DFT (PBEsol) predicts that the (11-20) surface of Ga2NP in R3m (3.5 Å film) has an electron affinity of 3.34 eV.
MACE-MPA-0 (machine-learned potential) predicts that beta-germanium nitride in No. 176 has a volume of 12.7 Å³ per atom.
rev-vdW-DF2 predicts that CoBr3 in P63/mcm has a volume of 25.2 Å³ per atom.
DFT (PBEsol) predicts that a neutral interstitial N atom in ordered TaAs1.5P0.5 in No. 8 (36-atom cell, from the pure elements) has a defect formation energy of 1.61 eV.
DFT (PBEsol) gives TaNb3V2C6 in C2/m a shortest distance between two atoms of 2.075 Å.
DFT (PBEsol) predicts that a (11-20)-oriented hexagonal-diamond germanium surface (10.0 Å film, hydrogen-capped) has an electron affinity of 3.38 eV.
WC predicts that Pt2Al9 in No. 14 has a density of states within about 0.4 eV of the Fermi level of 0.272 states/eV per atom.
rVV10 predicts that MoPtTe4 in P-6m2 has a density of states within about 0.4 eV of the Fermi level of 0.490 states/eV per atom.